DFT results

low quartz (SiO<sub>2</sub>), nearest-neighbor V<sub>O</sub>–V<sub>O</sub> pair, charge +1, spin 1/2, about C1 symmetry, nucleus: O with 2 Si at 1.61 to 1.62 Å, 3.41 Å from the atom with the most spin by hybrid DFT (HSE06) (remark: this charge is never the stable one) → ¹⁷O A<sub>iso</sub> -11.9 MHz, anisotropic part b of the ¹⁷O hyperfine interaction (A∥ = a<sub>iso</sub> + 2b) -1.50 MHz, ¹⁷O quadrupole coupling constant -5.41 MHz, η 0.22, Voronoi spin population of the atom 0.008 electrons, s contribution to the site's PAW-sphere spin magnetisation 0.001 electrons